DFT results

NbTl₂NaSe₄ (space group No. 121); DFT (PBEsol); lowest ω_opt(Γ) (< 0 if imaginary) 30.24 1/cm; average electronic part of the relative permittivity 8.476; long-wavelength refractive index n∞ averaged over polarisation directions 2.911; extraordinary minus ordinary refractive index -0.313
Ca₃SrGe₄ (space group No. 8); PET-OMAD-S (machine-learned potential); lowest ω_opt(Γ) (< 0 if imaginary) 83.10 1/cm
BeAg2GeTe3Se (space group P1), +3% biaxial strain in the (001) plane, other dimensions held; DFT (PBEsol); lowest ω_opt(Γ) (< 0 if imaginary) 33.28 1/cm
Rb2PdF3Cl (space group Amm2), on the lattice of K2PdF3Cl; DFT (PBEsol); lowest ω_opt(Γ) (< 0 if imaginary) 83.39 1/cm; average electronic part of the relative permittivity 2.789; long-wavelength refractive index n∞ averaged over polarisation directions 1.670
Zr2N (space group I41/amd); PET-OMat-S (machine-learned potential); lowest ω_opt(Γ) (< 0 if imaginary) 162.5 1/cm
AlInO₃ (space group No. 36); SevenNet-l3i5+D3(BJ) (machine-learned potential); lowest ω_opt(Γ) (< 0 if imaginary) 74.02 1/cm
Li₂ZnSiS₄ (space group No. 31); SevenNet-l3i5 (machine-learned potential); lowest ω_opt(Γ) (< 0 if imaginary) 70.79 1/cm
MoTaN (space group No. 129); rev-vdW-DF2; lowest ω_opt(Γ) (< 0 if imaginary) 112.9 1/cm
Cd2Sn2PAs3 (space group C2); PET-OMat-S+D3(BJ) (machine-learned potential); lowest ω_opt(Γ) (< 0 if imaginary) 38.28 1/cm
PdNiTi₄ (space group No. 123); PET-OMat-S (machine-learned potential); lowest ω_opt(Γ) (< 0 if imaginary) 101.6 1/cm
Tl₂Al₂SSe₃ (space group No. 156), -3% isotropic strain within the (0001) plane; DFT (PBEsol); lowest ω_opt(Γ) (< 0 if imaginary) 30.55 1/cm
Al₂ZnNiIr₂Nb₃ (space group No. 38); MACE-MPA-0 (machine-learned potential); lowest ω_opt(Γ) (< 0 if imaginary) 69.14 1/cm
SnCaS₂ (space group No. 123); DFT (PBEsol); lowest ω_opt(Γ) (< 0 if imaginary) 66.77 1/cm
VB₂ (space group No. 166); hybrid DFT (HSE06); lowest ω_opt(Γ) (< 0 if imaginary) 293.2 1/cm
Pt₂ZrSe₆ (space group No. 164), at p = 8 GPa; rVV10; lowest ω_opt(Γ) (< 0 if imaginary) 44.13 1/cm
PbSnTl₂Se₃ (space group No. 8); PET-MAD-S 1.6 (machine-learned potential); lowest ω_opt(Γ) (< 0 if imaginary) 12.08 1/cm